Computed values

| formula | case | theory | remark | C 1s core ionization energy (relative to the vacuum level of the surface with no adsorbate, calibrated using one experimental peak) [eV] |
|---|---|---|---|---|
| OH-terminated α-cristobalite SiO2(101) bearing 4.9 single Si–OH groups per square nanometer | C atom (in a molecule with no bond to the surface; bonded to 3 H and N; one of 2 alike) of intact adsorbed SiH3(NMe2), coverage 0.61 per nm² | r2SCAN ΔSCF on r2SCAN+rVV10 geometries | its lab check passed, but had no case like this | 291.50 |
| fluorinated (001)-oriented m-HfO2 slab with 7.6 bridge-bonded F atoms per nm² | C atom (bonded to 2 H and C) of intact adsorbed C2H4, coverage 0.95 per nm² | PBEsol ΔSCF on r2SCAN+rVV10 geometries | its lab check passed, but had no case like this; one of several forms of this termination; the surface is metastable, as it has a lower form | 290.70 |